PBEsol run on Ga₂Be₃Fe₆Si₅ (1 1 2) surface (P4/mmm, #123) finished: electron work function = 4.84 eV
r2SCAN+rVV10 run on carbon diselenide (1 0 0) surface (Cmce, #64) finished: ionization potential (IP) = 6.05 eV
r2SCAN run on Ge₂Te₃ (0001) surface (R3̄m, #166) finished: electron work function = 4.99 eV
Ziman's formula (on r2SCAN's electron-phonon coupling, with PBEsol's spin-orbit correction) run on Be₄AsTe₃ (I4̄2m, #121), spin-orbit: if heavy finished: d ln ρ_e-ph/dT at T = 300 K (r2SCAN, SOC-corrected where applicable) = 0.442 % per K
r2SCAN run on Ga₃MgK₂F₁₂ (Pn3̄m, #224) finished: E_form = -2.96 eV atom⁻¹
r2SCAN+rVV10 run on NaKCl₂ (101̄7) surface (R3̄m, #166) finished: specific surface energy = 0.34 J/m^2
r2SCAN run on Cs2NaIrF6 (Fm-3m), (111) surface, another cut (remark: may be polar) finished: specific surface energy = 0.65 J/m^2
HSE06 run on Be₄GeTe₅ (P3m1, #156) finished: calculated E_g (direct) = 1.97 eV